Calculated properties

| Crystal | Case | Functional | Remark | Overall reaction energy per atom removed [eV] |
|---|---|---|---|---|
| amorphous AlF3 | reaction Al* + 3 F* + SiH4(g) → Al vacancy + AlHF2(g) + SiH3F(g) at a top Al atom (originally bonded to 5 F), 1.39 nm² cell | r2SCAN+rVV10 | this method missed its lab check on which materials etch; one site of one small amorphous model | 4.86 |